When YZr8 (space group P6/mmm, No. 191) is calculated with HSE06, the mean density of states in a window of roughly ±0.2 eV centred on E_F is 0.483 states/eV per atom.
When GeSe2 (space group P4_12_12, No. 92) (applied [100]–[001] shear of +4.5%) is calculated with HSE06, the calculated smallest valence-to-conduction band gap at the same k-point is 2.413 eV and the median of the optical transition energies is 5.487 eV. Experimentally, unstrained GeSe2 (P21/c) has a band gap of 2.5 eV (crystalline).
We ran PBEsol on Sc2GaAlN4 (space group I-4) (-3% uniaxial strain along [110]) and found that its average volume per atom is 12.4 Å³/atom.
When LaPdP (space group P6_3/mmc, No. 194) is calculated with HSE06, the mean density of states in a window of roughly ±0.2 eV centred on E_F is 0.130 states/eV per atom.
When B2Al5P7 (space group R3m, No. 160) (at 4 gigapascals) is calculated with r²SCAN, the calculated smallest valence-to-conduction band gap at the same k-point is 1.546 eV.
When C5H5N3O (space group P-1) (at 2 GPa) is calculated with rVV10, the lowest zone-center optical phonon frequency (negative if imaginary) is 63.43 1/cm.
We ran AM05+U on YCuTe2 (space group P-3m1, No. 164) and found that its stiffness matrix element C33 is 115.6 GPa, its stiffness matrix element C44 is 28.63 GPa, its Poisson's ratio (Voigt–Reuss–Hill average) is 0.302, its v_L (polycrystal) is 3.704 km s⁻¹, its isotropic aggregate V_S is 1.971 km s⁻¹ and its Debye temperature (elastic) is 224.4 K.
When TlI-type SnS (+0.8% axial strain in the [010] direction) is calculated with LDA, the median of the optical transition energies is 2.423 eV.